Simulation summary

Formula & Space group & System & Theory & Remark & Result \\
\hline
Y-O bond scission by aqueous HF2⁻ in Y(OH)2(H2O)-OSi(OH)3 (a model cluster for Y silicate) & - & 3 further explicit waters, etchant at 1 mol/L, a path on which the metal first binds the new group & PBE0-D3(BJ)/SMD//B3LYP-D4 & this method missed its lab check; the change with temperature is unreliable; the metal has fewer neighbors than in many solids, so may react far more easily than its film; the metal may hold too few waters; ωB97M-V's barriers on metals are below measured ones; forms with a further bridge, which can be much lower, were left out & log10 of the Eyring rate per bond in s⁻¹ (80 °C, 1 mol/L of etchant) 7.9 \\
adsorbed (CH3)3CNH2 on Rh(111) (cyclopentadienyl precoverage 1.9 nm⁻²) & - & 1.57 nm² cell & rev-vdW-DF2 & this method missed its lab check on clean surfaces & adsorption energy (negative if bound) -1.25 eV \\
pristine β-Ga2O3(010) & - & band of the Hf-O stretch of O bonded to two Ga and Hf (mixed with the Ga-O stretch of O bonded to two Ga and Hf; skeletal bend at Ga bonded to five O; one mode per cell) at the reacting site after the step HfCl4 → HfCl3* + Cl*, 1.4 nm² cell & rev-vdW-DF2 & such values missed their lab check in r2SCAN+rVV10; other bonds also changed, which the equation doesn't show; the product may have lower forms & harmonic wavenumber 635 cm-1 \\
H transfer to the surface (SiH3Cl* → SiH2Cl* + H*) on the Si-terminated (112) slab of tetragonal MoSi2 with a preadsorbed Br layer of 6.5 atoms nm⁻² & - & 1.24 nm² cell & harmonic transition-state theory on optB88-vdW//rev-vdW-DF2 & the same calculation in rev-vdW-DF2 missed its lab check on clean surfaces' barriers; the surface itself rearranges; the layer rearranges into a higher form than its reference, and a lower one may exist; the layer has a lower arrangement that the search missed; the barrier may be too high, as the path starts above the reactants' lowest state & log10 of the backward rate constant in s⁻¹ (300 °C, per site at unit coverages) 4.2 \\
amorphous Ta2O5 bearing 4.7 OH groups per square nanometer & - & surface O atom (bonded to Ta, and to Zr of the adsorbate; accepting an H bond from O; 1.2 Å below the adsorbate-free surface's top heavy atom) beside the adsorbed product of the step O-H* + Zr(NMe2)4 → O-Zr(NMe2)3* + HNMe2, coverage 0.79 per nm² & r²SCAN on r²SCAN+rVV10 geometries & one small patch, and a learned potential made the glass; the surface is metastable, as it has a lower form; the product may have lower forms & Bader charge of O (ground state) -1.22 e; Bader charge of O (with the core hole, counting its charge) -0.75 e \\
clean rutile TiO2(110) slab & - & ordered monolayer of the amine C10H6F17N (R-NH2 → RNH2*, R = 1H,1H,2H,2H-perfluorodecyl), 2.09 molecules per nm², 2 per cell & BEEF-vdW on rev-vdW-DF2 geometries & not checked against measurements; sensitive to the slab's thickness & reaction energy per molecule (from the uncoated surface and the gas, negative if favourable) -1.80 eV \\
OH-functionalized silicon (111) with a single Si-OH bond at each outermost atom & - & etch step (*Si)3Si(OH) + HCl(g) → (*Si)3SiCl + H2O(g) (HCl replacing OH), 1.15 nm² cell & rev-vdW-DF2//r²SCAN+rVV10 & not checked against measurements; a proton is already shared or passed in the adsorbed state & adsorption energy before reaction (negative if bound) -0.57 eV \\
clean TiN(100) after replacing N with 2 O at 8.4 nm⁻² & - & recoil ejection of O from the surface, kick along the outward normal to the O atom, which has 3 O-Ti bonds to the surface and lies 0.21 Å below the highest atom, 0.71 nm² cell at 0 K, one trajectory after a recoil of 11.51 eV & r²SCAN molecular dynamics & - & magnetic moment within the O's atomic spheres (at 4.63 fs) 0.00 μB; magnetic moment within the O's atomic spheres (at 9.63 fs) 0.00 μB; magnetic moment within the O's atomic spheres (at 14.37 fs) 0.00 μB; magnetic moment within the O's atomic spheres (at 21.11 fs) 0.80 μB; magnetic moment within the O's atomic spheres (at 29.07 fs) 0.95 μB; magnetic moment within the O's atomic spheres (at 38.3 fs) 1.07 μB \\
baddeleyite-type hafnia & - & Ca_Hf-H_i complex, charge -1, atom: Ca with 1 H at 2.17 Å and 7 O at 2.24 to 2.37 Å, part of the defect & r2SCAN & - & Bader charge of Ca (ground state) 1.55 e \\
O_i in a-Ga-Zn-O (Ga:Zn = 2:1) & - & at a site where it rests at charge 0 as a peroxide ion, with O bonded to Ga at 1.90 Å, and O bonded to Zn at 2.05 Å, Zn at 2.08 Å, Ga at 2.19 Å & HISS & a learned potential made the glass; not checked against measurements, and a related check on crystals missed; one site in one model; includes a lasting rearrangement of the glass & transition level below conduction band (0/-2) 1.70 eV; transition level above valence band (0/-2) 2.42 eV \\
a-GeS2 & - & one NH3 molecule & transition-state theory on PBE0-D3(BJ) on r²SCAN+rVV10 geometries & not checked against measurements; a learned potential made the glass; may hold only below about 10^-7 Pa; uncertain by an order of magnitude or more; a real film may be far more permeable; in some cells one of the path's saddles is unconfirmed, so the barrier may be too low, or a lower path may be missing, or the barrier is only a lower bound for its path, or the top is approximate, as no saddle converged & log10 of the permeability in mol/(m s Pa) (dilute gas, 25 °C, median over 5 cells) -15.4 \\
baddeleyite (zirconium dioxide) & - & Ga_Zr-Nb_Zr complex, in its lowest form at each charge & DD-r²SCAN & not checked against measurements & relaxation volume (charge 0) -6.0 Å³; slope of the formation energy with tensile biaxial strain in the (001) plane (charge 0) 232 meV/%; slope of the formation energy with tensile strain under uniaxial stress along [100] (charge 0) 43 meV/% \\
Si0.5Ge0.5(100)-(2×1) slab whose dimer atoms each carry one Cl & - & C atom (in C4H10Ga; bonded to 2 H, C and Ga; one of 2 alike) of reacted GaEt3 (split into C4H10ClGa (with Cl from the slab, on Cl) and C2H5 (on Ge)), coverage 0.82 per nm² & r²SCAN ΔSCF on r²SCAN+rVV10 geometries & not checked against measurements; one random arrangement of the alloy; other products may be lower & core-level C 1s binding-energy shift (relative to C bonded to 2 H, C and Ga in gaseous GaEt3) -0.36 eV; initial-state part of the C 1s shift (relative to C bonded to 2 H, C and Ga in gaseous GaEt3) 1.06 eV; final-state (screening) part of the C 1s shift (relative to C bonded to 2 H, C and Ga in gaseous GaEt3) -1.42 eV \\
pristine Cu(100) & - & O atom (bonded to O, and to 2 Cu of the surface; one of 2 alike) of intact adsorbed O3, coverage 0.99 per nm² & r²SCAN+rVV10 & at best metastable, as a reacted form is lower & bond length O-O 1.43 Å; bond length O-Cu (to the surface) 1.95 Å; height above the adsorbate-free surface's top heavy atom 1.5 Å \\
aqueous-phase [Ce(C2H3O2)(OH)(H2O)5]2+ & - & dodecahedral, singlet, ligand bound by 2 carboxyl O; ligand, in any protonation state: acetate & ωB97M-V/SMD//B3LYP-D4 with 12 explicit outer waters & - & total intrinsic atomic orbital charge on the outer waters 0.63 e \\
the aqueous cleavage of the Si-N bond of Si(NH2)2(OH)-NHSiH3 (a cluster model of silicon nitride) by acid hydrolysis with H3O⁺ & - & 6 further explicit waters, etchant at 1 mol/L, associative path & ωB97M-V/SMD//B3LYP-D4 & this method missed its lab check; probably overstates the barrier, as another protonated group would leave first; ωB97M-V's Si-N barriers are far below those from measured etch rates & Gibbs energy barrier at 25 °C (largest rise from the reactants or any minimum reached first) 69.8 kJ/mol; log10 of the Eyring rate per bond in s⁻¹ (25 °C, 1 mol/L of etchant) 0.6 \\
hydroxylated α-cristobalite SiO2(101) (single silanols, 4.9 OH/nm²) & - & band of the O-H stretch of hydrogen-bonded OH bonded to Si (the lower in wavenumber of 2 such; one mode per cell) at the reacting site after the step Hf-O-H* + InMe3 → Hf-O-InMe2* + CH4 (earlier: HfCl4 binds at O-H and loses Cl as HCl, then H2O replaces the grafted group's Cl with OH, releasing HCl (three times)), 1.6 nm² cell & rev-vdW-DF2 & not checked against measurements; the product may have lower forms & infrared intensity (per cell, field normal to the surface) 410 km/mol \\
F-exchanged β-Si3N4(10-10) (initially 4.5 NH2 and 4.5 NH per nm², 3.0 NH2 per nm² replaced by F) & - & reaction NH2(surface) + HF(g) → F(surface) + NH3(g), 1.32 nm² cell & rev-vdW-DF2//r²SCAN+rVV10 & not checked against measurements & mean reaction energy (from zero up to this coverage) -1.00 eV; mean reaction energy (from 1.5 per nm² up to this coverage) -0.95 eV \\
cubic InAl3P4 & P-43m, no. 215 & C_i, an ordered alloy & G0W0 from r²SCAN + r²SCAN relaxation energies & a lower state may be missing; a charge may not be stable; the host's gap may be too narrow; not converged with the cell's size; not checked against measurements & transition level above valence band (+2/+1) 0.41 eV; transition level above valence band (+1/0) 1.51 eV; transition level above valence band (0/-1) 1.85 eV \\
amorphous Hf0.5Zr0.5O2 on amorphous SiO2 & - & Zr atom (bonded to 5 O at 1.94 to 2.16 Å; 2.0 Å from the defect's centre; 1.3 Å into the amorphous Hf0.5Zr0.5O2 from the interface) at an O vacancy (charge +2; 0.3 Å into the amorphous Hf0.5Zr0.5O2 from the interface) in a stack & PBEsol ΔSCF on HSE06 geometries & atoms' shifts narrowly missed their lab check; one small model of the interface; includes a wider rearrangement of the stack; atoms move off their sites & core-level Zr 3d binding-energy shift (relative to the same atom without the defect) 0.97 eV; initial-state part of the Zr 3d shift (relative to the same atom without the defect) 1.08 eV; final-state (screening) part of the Zr 3d shift (relative to the same atom without the defect) -0.11 eV \\
SiF3 adsorbate on the Co/Si-terminated CoSi2(110) facet & - & - & rev-vdW-DF2 & - & shortest bond from adsorbate Si to surface Co 2.25 Å; longest F-Si bond length within the adsorbate 1.62 Å \\
the gas-phase ligand exchange AlH(CH3CH(CH3)O)(CH3) + SiH4 → AlH2(CH3CH(CH3)O) + SiH3CH3 & - & - & PBE0-D3(BJ)//ωB97X-D3(BJ) & not checked against measurements & reaction enthalpy at 298 K 6.3 kJ/mol \\
Ir(111)-supported Zn5 cluster & - & lowest heaped or upright form & r²SCAN+rVV10 & - & shortest Zn-Zn distance within the cluster 2.46 Å; shortest distance to a surface Ir atom 2.53 Å; net Bader charge on the cluster 1.41 e; net Hirshfeld spin moment on the cluster 0.0 μB; adhesion energy against the free cluster frozen in this shape (positive if bound) 9.61 eV \\
cyclo[CH(SiI)CHCHCHCH] adsorbate on Ni/Si-terminated NiSi(010), Miller indices for b < a < c & - & - & rev-vdW-DF2 & - & net Bader charge on the adsorbate -1.18 e; work function change on adsorption (one adsorbate per 1.16 nm²) -0.36 eV; highest harmonic wavenumber of the adsorbate 3093 cm-1 \\
amorphous In-Zn oxide (In:Zn = 5:1) & - & O atom (bonded to 3 In and 1 Zn; 3.01 Å from the defect) at an O vacancy holding one H (charge -1; as H on metal; the missing O was bonded to 4 In; nearest metals In at 1.7 Å, In at 2.4 Å, In at 2.4 Å, In at 2.8 Å and Zn at 3.4 Å) & r2SCAN & such values missed their lab check; a learned potential made the glass; metals trap two of the electrons, and in HSE06 such forms are almost never as stable as charge +1 & quadrupole coupling C_Q of ¹⁷O 2.53 MHz; field-gradient asymmetry η 0.27 \\
gas-phase reaction MoCp2 + C6H5OH → MoH(OC6H5)Cp2 & - & second reactant: a molecular model of a phenolic hydroxyl; surface modeled: an oxidised carbon mask, or a resist & ωB97M-V//ωB97X-D3(BJ) & not checked against measurements & activation enthalpy at 298 K (from separated reactants, singlet path) 41.7 kJ/mol \\
amorphous InGaZnO4 & - & O atom (bonded to 4 In; 2.67 Å from the defect) at an O vacancy with one H 2.7 Å away (charge -1; as H on metal; the missing O was bonded to 1 In and 2 Zn; the metals nearest to the vacant site are Zn at 1.2 Å, Zn at 1.8 Å, In at 2.3 Å, Ga at 2.9 Å and Ga at 2.9 Å) & LAK on r²SCAN geometries & such values missed their lab check; a learned potential made the glass; metals trap two of the electrons, and in HSE06 such forms are almost never as stable as charge +1; the sign means little, as η is near 1 & quadrupole coupling C_Q of ¹⁷O -2.52 MHz \\
gallium(III) nitride (GaN) & - & Cd_Ga-Ga_i complex, charge +1, spin 1/2, about Cs symmetry, nucleus: N with 4 Ga at 1.94 to 1.95 Å, 4.88 Å from the atom with the most spin & r²SCAN on HSE06 geometries & this charge is never the stable one; the sign means little, as η is near 1 & quadrupole coupling eQVzz/h of ¹⁴N 0.19 MHz \\
tetragonal dititanium nitride (Ti2N) & P42/mnm, no. 136 & iridium diffusing interstitially & r2SCAN & - & magnetic moment of Ir (in the lowest state) 0 μB; relaxation volume (in the lowest state) 16.1 Å³; shortest Ir-Ti distance (in the lowest state) 2.17 Å; shortest Ir-N distance (in the lowest state) 2.81 Å \\
β-ZrF4(100) & - & reaction Zr* + PEt3(g) → Zr(PEt3)* at a top Zr atom (originally bonded to 6 F), 1.54 nm² cell & rev-vdW-DF2//r²SCAN+rVV10 & not checked against measurements & reaction energy of the ligand's uptake -1.58 eV \\
one Cs atom on a free-standing octahedral (1T) HfSe2 monolayer missing one Se atom from its upper face & - & - & HSE06+rVV10 on r²SCAN+rVV10 geometries & the same calculation in r2SCAN+rVV10 missed its lab check & binding energy (at its deepest site, against the free atom, positive if bound) 2.58 eV; energy relative to an adatom on the pristine sheet (at its deepest site) 0.22 eV \\
reaction Co(iPr-amd)2* → Co(iPr-amd)* + iPr-amd* on Co/Si-terminated CoSi(100) precovered with 10.2 H per nm² & - & 1.56 nm² cell, iPr-amd: N,N'-diisopropylacetamidinate & RPBE//rev-vdW-DF2 & the clean surface was searched harder than the layer; only an estimate, as no saddle converged; may be bound too weakly, as this method favours another spin; the clean surface's value is doubtful; it binds differently on the clean surface; the top lies below the separated reactants or products & energy of the transition state less that on the clean surface, both relative to the gas 1.75 eV \\